DFT results

With MACE-MPA-0 (machine-learned potential), we obtain for the Fe-Pd-Co-Pt compound FePd4Co3Pt (Cm) a shear modulus (Hill average) of 78.74 GPa, a Young's modulus (Hill average) of 206.5 GPa, a highest zone-centre vibration of the computed cell of 212.2 cm⁻¹, an energy of mixing from FePd4Pt4 and FePd4Co4 in the C2/m structure of -5.882 meV/atom, a Poisson's ratio (Hill average) of 0.311 and a longitudinal speed of sound in a polycrystal of 5.032 km/s.
With DFT-PBEsol, we obtain for the lithium copper gallium selenide LiCuGa2Se4 (I-42m) a shear modulus (Hill average) of 23.56 GPa, a Young's modulus (Hill average) of 61.87 GPa, an elastic constant C11 of 75.01 GPa, an elastic constant C12 of 47.15 GPa, an elastic constant C13 of 44.07 GPa and an elastic constant C33 of 76.42 GPa.